First-principles data

| Compound | Symmetry | Functional | Atomic volume [Å3/atom] |
|---|---|---|---|
| BeIn2S4 | I-42m | DFT-r2SCAN | 22.8 |